First-principles data

- tetragonal BiCuPd6 [P4/mmm, no. 123]: r²SCAN E_f -0.1 eV/atom
- tetragonal Ga2CuIr4Sc [P4/mmm, no. 123]: r²SCAN CIELAB lightness L* 75, a* 0.00, CIELAB b* -5, C* 5
- rhombohedral AmRhSr3O6 [R-3c, no. 167]: r2SCAN shifted to the HSE06 gap real part of the refractive index at 589 nm with the electric field perpendicular to c 2.03, refractive index along the c axis at 589 nm 2.21
- monoclinic MnMgI4 [C2/m, no. 12]: HSE06 computed direct gap Eg^dir 3.65 eV, computed band gap including spin-orbit coupling 3.45 eV
- orthorhombic CuRbCsF4 [Cmcm, no. 63]: r²SCAN volume 18 A^3/atom
- LiNbF6 [R-3]: r²SCAN electric field gradient (EFG) Vzz at lithium nuclei 0.00 ×10²¹ V/m², electric field gradient (EFG) Vzz at niobium nuclei -0.32 ×10²¹ V/m², electric field gradient asymmetry η at the niobium nucleus 0.00, modulus of the niobium nuclear quadrupole coupling e²Qq/h 2.48 MHz, highest ν_NQR(Nb) 0.414 MHz, electric field gradient (EFG) Vzz at fluorine nuclei 4.47 ×10²¹ V/m²
- tetragonal Au3RuHf2 [P4mm, no. 99]: r²SCAN Hf 5d electron count per atom (filled states) 3.0, occupied Hf 5d band center relative to the Fermi level -2.91 eV, Ru 4d electron count per atom (filled states) 7.5, occupied Ru 4d band center relative to the Fermi level -1.82 eV, Au 5d electron count per atom (filled states) 9.5, occupied Au 5d band center relative to the Fermi level -5.26 eV
- trigonal Cu2MgCaSi2 [P-3m1, no. 164]: r²SCAN modulus of the magnesium nuclear quadrupole coupling e²Qq/h 2.15 MHz, highest ν_NQR(Mg) 0.645 MHz, electric field gradient (EFG) Vzz at copper nuclei 4.04 ×10²¹ V/m², electric field gradient asymmetry η at the copper nucleus 0.00, modulus of the copper nuclear quadrupole coupling e²Qq/h 21.5 MHz, highest ν_NQR(Cu) 10.7 MHz